First-principles data

CaB2SnO6 in R-3, at 16 GPa by AM05 → conduction-band effective mass 0.80 m_e
SrAgAsS₃ in Cc, #9 by PW91 → conduction-band effective mass 0.68 m_e
lithium silver chloride LiAg₃Cl₄ in C2/m, #12, ε_biax = +3% in the (001) plane, all other strains zero by PBE → conduction-band effective mass 0.32 m_e
6H-ZnS in P6₃mc, #186, (0001) biaxial strain, ε = -1.5% by GLLB-SC → conduction-band effective mass 0.20 m_e; vs expt.: unstrained ZnS (phase not stated): electron mass = 0.28 m_e (300 K)
CsCl-type CsBr, at a pressure of 4 GPa by SCAN → conduction-band effective mass 0.48 m_e
Ca3ZnO4 in R-3m by r2SCAN → conduction-band effective mass 0.49 m_e
thallium lithium bismuth chloride Tl₂LiBiCl₆ in P4/mmm, #123 by r2SCAN → conduction-band effective mass 0.21 m_e
27R-SiC, (0001) biaxial strain, ε = +2% by LDA → conduction-band effective mass 0.37 m_e; vs expt.: unstrained SiC (alpha, wurtzite, P63mc): electron mass = 0.6 m_e (300 K)
rock-salt LiCl, at a pressure of 6 GPa by r2SCAN → conduction-band effective mass 0.42 m_e
cubic perovskite HfPbO₃ by r2SCAN+SOC → conduction-band effective mass 0.30 m_e
lead tin titanium oxide Pb₂SnTiO₆ in P4mm, #99 by PBE → conduction-band effective mass 0.55 m_e
ordered In₁.₅Al₀.₅O₃ in R3, #146, strained +5.4% in shear between [11̄00] and [0001] by PBE → conduction-band effective mass 0.19 m_e
ordered ZnS₀.₅Se₀.₅ in P3m1, #156, (0001) biaxial strain, ε = +1% by PBE → conduction-band effective mass 0.13 m_e
CaCl2 in P42/mnm, at 6 GPa by r2SCAN → conduction-band effective mass 0.79 m_e
indium aluminum sulfide InAlS₃ in R3c, #161, ε_biax = +2% in the (0001) plane, all other strains zero by PBEsol → conduction-band effective mass 0.12 m_e
Al4MgZnO8 in F-43m, +2% biaxial strain in the (111) plane by PBE → conduction-band effective mass 0.34 m_e
ordered In₀.₂Al₀.₈P₀.₅Sb₀.₅ in Cm, #8, uniaxial strain ∥ [010]: +3% by PBE → conduction-band effective mass 0.19 m_e
ordered W₀.₂₅Mo₀.₇₅Se₀.₂₅Te₁.₇₅ in P3m1, #156, (0001) biaxial strain, ε = +1.5% by rev-vdW-DF2 (remark: doubtful: the gap is so narrow that the bands may be inverted) → conduction-band effective mass 0.46 m_e
lanthanum scandium oxide LaScO₃ in C2/m, #12, at a pressure of 6 GPa by PBE (remark: doubtful) → conduction-band effective mass 1.50 m_e
silver thorium copper sulfide AgThCuS₃ in Cmcm, #63, fixed KThCuS₃ cell by r2SCAN → conduction-band effective mass 1.14 m_e
scandium indium gallium oxide ScInGa₂O₆ in R3, #146, (0001) biaxial strain, ε = +0.75% by PBEsol → conduction-band effective mass 0.28 m_e
CSi13 in R3 by LDA → conduction-band effective mass 0.26 m_e
indium gallium aluminum nitride In₄GaAlN₆ in Cm, #8, uniaxial [100] strain of -3.6%, laterally clamped by r2SCAN → conduction-band effective mass 0.12 m_e
SnGeC6 in P-42m by PBEsol → conduction-band effective mass 0.49 m_e
Al3As2Sb in P3m1 by PBE → conduction-band effective mass 0.09 m_e
Zr₂SiN₄ in Imma, #74 by PBEsol → conduction-band effective mass 0.36 m_e
ordered Ge₀.₅Si₂.₅N₄ in I4̄, #82, (100) biaxial strain, ε = +3% by r2SCAN+D3(BJ)-ATM → conduction-band effective mass 0.65 m_e
cubic perovskite MnRbF₃ by LAK → conduction-band effective mass 0.47 m_e
TiSiO₄ in Cmmm, #65 by MS2 → conduction-band effective mass 0.87 m_e
strontium aluminum niobium oxide Sr₂AlNbO₆ in P4/mmm, #123, uniaxial strain ∥ [100]: -0.75% by r2SCAN (remark: doubtful) → conduction-band effective mass 0.43 m_e
ordered HfSn₀.₅Si₀.₂₅Ge₀.₂₅O₄ in P4̄m2, #115 by PBE → conduction-band effective mass 0.51 m_e
Ga4SeS3 in P3m1 by PBEsol+D3 → conduction-band effective mass 0.52 m_e